Simulation summary

tetragonal SnO, point defect Cu_Sn by HSE06 (remark: this charge state isn't settled) => Cu–O nearest-neighbour bond length for charge -1 2.14 Å, Cu off-site displacement, q = -1 0.40 Å
4H-SiC, point defect In_Si, 4H structure, h site of the Si sublattice, defect charge -1, 1 × 10^20 defects per cm³, scattering by free carriers omitted by PBEsol (partly with r²SCAN force constants) + T-matrix and Boltzmann transport (remark: the same calculation in r2SCAN missed its lab check on dopants that give free carriers; the defect's scattering is probably a little low; from a small supercell, whose images affect the defect strongly) => mean phonon relaxation rate due to defect scattering at 2 THz 1.4 ns⁻¹, mean phonon relaxation rate due to defect scattering at 3 THz 18 ns⁻¹, mean phonon relaxation rate due to defect scattering at 4 THz 430 ns⁻¹, mean phonon relaxation rate due to defect scattering at 6 THz 95 ns⁻¹, mean phonon relaxation rate due to defect scattering at 8 THz 69 ns⁻¹, mean phonon relaxation rate due to defect scattering at 12 THz 72 ns⁻¹
bare Si(100), with buckled dimers (p(2×2)), reaction GaMe3 → GaMe2* + Me* (dissociative adsorption), calculated in a cell of 1.18 square nanometers by r²SCAN+rVV10 (remark: this method missed its lab check on barriers; no saddle was found; the barrier from the intact adsorbed state is unknown) => activation barrier (from the start of the path) 0.00 eV
hydroxylated monoclinic ZrO2(-111) surface (4.5 bridging OH/nm²), surface Zr atom (bonded to 8 O; 1.9 Å below the adsorbate-free surface's top heavy atom) beside reacted SiH2Cl2 (split into SiH2 (on O) and 2 × Cl (on Zr)), θ = 0.75 nm⁻² by r²SCAN on r²SCAN+rVV10 geometries (remark: other products may be lower) => initial-state Bader charge of Zr (no core hole) 2.66 e, Bader charge of Zr with the core hole (hole charge included) 2.71 e
amorphous InGaZnO4 (cooled at 270 K/ps), Ga atom (bonded to 4 O; 3.56 Å from the defect) at interstitial H (charge +1; as a hydroxyl; nearest metals Zn at 2.4 Å, Zn at 2.6 Å, In at 2.7 Å, Ga at 3.0 Å and In at 3.0 Å) by LAK on r²SCAN geometries (remark: such values missed their lab check; a learned potential made the glass; includes a lasting rearrangement of the glass) => ⁷¹Ga quadrupole coupling C_Q (eQV_zz/h) -21.8 MHz
amorphous SiO2 film surface with an areal OH density of 4.1/nm², reaction [C8H10O2Si]H* + RuO4 → [C8H10O2Si]ORuO2(OH)* at a full inhibitor layer of trimethoxy(phenyl)silane (bound by SiPh(OMe)3 + H* → SiC8H11O2* + CH4O; 2.1 per nm²), cell footprint 1.45 nm² by HSE06-D3(BJ)//r²SCAN+rVV10 (remark: not checked against measurements; one patch of a glass that a learned potential made; the slab has a lower form) => reaction energy with the products still adsorbed, referenced to the separated reactants -2.36 eV
Ge–Si bond cleavage in Ge(GeH3)(SiH3)(OH)-SiH3 (a cluster model of SiGe) by OH⁻ in aqueous solution, with 3 extra explicit water molecules and 1 M etchant, via an associative route by LC-ωPBE-D3(BJ)/SMD//B3LYP-D4 (remark: this method missed its lab check; ωB97M-V's barriers for Ge and SiGe are far above those from measured etch rates) => Gibbs free energy barrier at 25 °C (largest rise from the reactants or any preceding minimum) 99.7 kJ/mol, log10(k_Eyring/s⁻¹) per bond at 25 °C with 1 mol/L etchant -4.7
bare Ru(0001), surface Ru atom (bonded to 9 Ru, and to N of the adsorbate; level with the adsorbate-free surface's top heavy atom) beside intact adsorbed imidazole, coverage 0.99 per nm² by PBEsol ΔSCF on r²SCAN+rVV10 geometries (remark: its lab check passed, but had no case like this) => Ru 3d5/2 XPS peak position on a Fermi-referenced binding-energy scale calibrated with one measured line 279.87 eV, Ru 3d5/2 binding energy shift relative to the substrate peak -0.13 eV
gaseous AuI2, name: gold diiodide by B2GP-PLYP-D3(BJ)//ωB97X-D3(BJ) (remark: not checked against measurements; a ground state's spin is unsure) => AIE 8.84 eV
adlayer of IrCp on Ir(111), 1.61 nm² of surface per periodic cell by optB88-vdW//rev-vdW-DF2 (remark: not checked against measurements) => adlayer formation energy per adsorbate at 0.6/nm², with bulk Ir, gaseous CH4 and gaseous H2 as reference states 4.82 eV, adlayer formation energy per adsorbate at 1.2/nm², with bulk Ir, gaseous CH4 and gaseous H2 as reference states 4.91 eV, adlayer formation energy per adsorbate at 1.9/nm², with bulk Ir, gaseous CH4 and gaseous H2 as reference states 4.98 eV, adlayer formation energy per adsorbate at 2.5/nm², with bulk Ir, gaseous CH4 and gaseous H2 as reference states 5.03 eV, adlayer formation energy per adsorbate at 3.1/nm², with bulk Ir, gaseous CH4 and gaseous H2 as reference states 5.08 eV, adlayer formation energy per adsorbate at 3.7/nm², with bulk Ir, gaseous CH4 and gaseous H2 as reference states 5.22 eV
dissociation of SiCl3CH3* into SiCl2CH3* and Cl* on the Si-terminated HfSi(210) surface (lattice parameters b < c < a) by RPBE//rev-vdW-DF2 (remark: not checked against measurements) => reaction energy E_rxn, non-interacting separate adsorbates -1.46 eV
V_O in an a-HfO2 stack with W(110) electrodes on both sides and 6.2 excess O/nm², 1.5 Å from the terminating plane of the electrode at interface 1, local bonding 1 Hf + 2 W, density per area 8.8×10¹³ cm⁻² by HSE06 (remark: one site in one model; only its sign was checked against measurements) => ΔΦB,n (> 0 when the effective work function increases) -0.03 eV
a-Si3N4 with 4.3 NH2/nm² and 4.3 NH/nm², reaction [C6H4N3]* + Ru(EtCp)2 → EtCp* + [C6H4N3]Ru(EtCp) (Ru(EtCp)2 = bis(ethylcyclopentadienyl)ruthenium) at a full inhibitor layer of benzotriazole (bound by benzotriazole + NH2* → C6H4N3* + NH3; 3.4 per nm²), less one molecule per cell,, 1.16 nm² supercell, gas pressure 10 Pa by transition-state theory on HSE06-D3(BJ)//r²SCAN+rVV10 (remark: not checked against measurements; from a constrained structure, not a true saddle; its edge-sharing tetrahedra may be unusually reactive; one patch of a glass that a learned potential made; the final products' energy is unknown; the slab has a lower form; with estimated vibrations) => lg(r_net / s⁻¹) per site, competing pathways excluded, T = 150 °C -55.6, lg(r_net / s⁻¹) per site, competing pathways excluded, T = 250 °C -45.3, lg(r_net / s⁻¹) per site, competing pathways excluded, T = 350 °C -38.2
gaseous LaCl3(NCMe), name: (acetonitrile)trichlorolanthanum by binary-encounter-Bethe (BEB) theory on Hartree-Fock orbitals with an ωB97M-V threshold (remark: not checked against measurements; Hartree-Fock's electronic state may differ from DFT's) => total EI cross section (12 eV) 0.761 Å², total EI cross section (15 eV) 3.82 Å², total EI cross section (20 eV) 8.48 Å², total EI cross section (30 eV) 14.6 Å², total EI cross section (50 eV) 19.7 Å², total EI cross section (70 eV) 20.6 Å²
extra Al atom in amorphous SiOₓ with x = 1.5, total charge +1, sample mean over the set of cells by DD-PBE0 on r²SCAN geometries (remark: not checked against measurements; the glass is a bond-switching model) => Em for migration 10 Å away from the lowest-energy site 2.18 eV
GeSi3 [P-4m2], Ga on Ge's site, an ordered alloy, with the pure elements as reservoirs by r²SCAN with HSE06 band edges (remark: not checked against measurements) => defect formation energy E^f for a mid-gap Fermi level 0.44 eV, equilibrium charge state for a mid-gap Fermi level -1 e
cubic PtAl2 [#225], (111)-oriented surface, outer planes as cut: Al/Al/Pt/Al at depths of 0.0/1.7/2.6/3.4 Å by r²SCAN+rVV10//rev-vdW-DF2 (remark: not checked against measurements) => surface energy γ (at mid-range chemical potentials) 2.32 J/m2
amorphous SiO2 (OH/Si = 1/6, modeled as Si36O75H6), reaction Si-O + HF → Si-F + H-O of one molecule with one Si-O bond, breaking one 1.61 Å bond, chosen for its low saddle-point energy, between an attacked Si with 4 O ligands and a leaving O linking 2 Si at an angle of 130° by r²SCAN+rVV10 (remark: barely checked against measurements; the glass is a bond-switching model; probably about 0.2 eV too low, to judge by coupled cluster on molecules; the attacked bond doesn't fully break) => barrier height ΔE‡ relative to the infinitely separated molecule and glass 0.44 eV, reaction barrier measured from the molecule's most stable state beside the bond 0.97 eV
a free-standing (110) film of 8 cation layers cut from polar orthorhombic (Pca21) HfO2, polar axis c, with 1 × (O replaced by NH) on each face per 36 Å² cell by r²SCAN+rVV10 (remark: not checked against measurements; sensitive to the arrangement of H) => magnitude of the vacuum potential step across the slab 0.01 eV, shift in bulk-based ionization potential from the bare-slab value (averaged over both surfaces) -0.09 eV
GaAs (F-43m) with C on 6.25% of the As sites (1.4×10²¹ cm⁻³), periodic array of neutral dopants, at the undoped r2SCAN lattice by r2SCAN (remark: not checked against measurements) => calculated ΔEg from dopant-induced strain only 0.292 eV
gaseous TeO2Cl2, name: dichlorodioxotellurium by r²SCAN-D4//ωB97X-D3(BJ) (remark: this method's mean absolute error is over its lab check's limit) => electron affinity (adiabatic) 3.58 eV
gaseous Ge(dmap), name: (1-dimethylamino-2-propoxo)germanium by ωB97M-V//ωB97X-D3(BJ) (remark: not checked against measurements) => AIE 5.17 eV
metathesis reaction WO2Cl2 + Si2H6 → WH(O)2Cl + SiH3SiH2Cl in the gas phase by CCSD(T)//ωB97X-D3(BJ) (remark: not checked against measurements; its basis overbinds saddles with such heavy atoms, so the barrier is probably too low) => singlet TS enthalpy relative to isolated reactants (T = 298 K) 99.9 kJ/mol
bare Cu(111), full inhibitor layer of 1,2-ethanedithiol (bound by ethanedithiol → C2H5S2* + ½ H2), 1.48 nm² cell, 6.1 molecules per nm² by RPBE//r²SCAN+rVV10 (remark: r2SCAN+rVV10 missed its lab check on layers' densities and losses) => mean energy of reaction per molecule -0.06 eV, re-adsorption reaction energy of the least strongly bound molecule 0.33 eV